{"compound": "rutile GeO2", "system": "complex formed by an Al dopant on a Ge site and a Sb dopant on a Ge site, global-minimum configuration found for each charge state", "method": "HSE06", "remark": "not checked against measurements", "lowest eigenvalue of the elastic dipole tensor in charge state 0 (positive for lattice expansion) [eV]": 6.4, "intermediate principal elastic dipole component, charge 0 (sign convention: positive = expansive) [eV]": 9.6, "largest principal value of the elastic dipole tensor in charge state 0 (positive for lattice expansion) [eV]": 11.5}
{"compound": "oxygen vacancy with an added sulfur atom near the interface of orthorhombic Hf0.5Zr0.5O2(100) deposited on amorphous SiO2", "system": "0.3 Å from interface 1, on the orthorhombic Hf0.5Zr0.5O2 side", "method": "TASK", "remark": "one site in one model; the same calculation in HSE06 missed its lab check", "ε(+2/0) − E_VBM (orthorhombic Hf0.5Zr0.5O2) [eV]": 2.01, "ε(0/-1) − E_VBM (orthorhombic Hf0.5Zr0.5O2) [eV]": 4.97}